First-principles data

compound, case, theory, remark, shortest Zn-Zn distance within the cluster [Å], shortest distance to a surface O atom [Å], net Bader charge on the cluster [e], net Hirshfeld spin moment on the cluster [μB], adhesion energy against the free cluster frozen in this shape (positive if bound) [eV]
"a 3-atom Zn cluster on TiN(111), with a full layer of O in the places of the next N", lowest flat-lying form, r2SCAN+rVV10, an idealized termination; the flat form isn't level, 2.32, 1.91, 1.51, 0.0, 3.10